Simulation summary

* GaAl$_4$PAs$_4$ (Imm2, #44): HLE17 directionally averaged hole effective mass (harmonic mean) 0.282 mₑ
* Lu$_3$MnFeSb$_3$O$_{14}$ (R$\bar{3}$m, #166): PBEsol+DMFT (remark: not the ground state) largest lasting magnetic moment of any d shell in the paramagnetic regime 4.827 Bohr magnetons, largest instantaneous d-shell magnetic moment 4.845 Bohr magnetons